Simulation summary

Compound & Symmetry & Case & Theory & Remark & Result \\
\hline
Zr$_6$SnPb & Pm$\bar{3}$, no. 200 & - & DFT-PBEsol & - & calculated band gap 0.00 eV \\
PdAu$_6$In & I4/mmm, no. 139 & - & DFT-PBEsol & - & density of states within about 0.2 eV of the Fermi energy 0.306 states/eV per atom \\
C24H12Cl4N4O2S8 & P-1 & at 2 GPa & r2SCAN+D3(BJ) & - & density of states within about 0.4 eV of the Fermi energy 0.071 states/eV per atom \\
MgAl$_2$HfO$_6$ & P$\bar{3}$m1, no. 164 & - & DFT (LDA) & doubtful: it includes the strain energy of another functional's geometry & ΔH$_f$ -3.28 eV/atom \\